vdW-DF-C09 run on Sr2HfPbO6 in P21/c (remark: doubtful: it includes the strain energy of another functional's geometry) finished: heat of formation = -2.82 eV/atom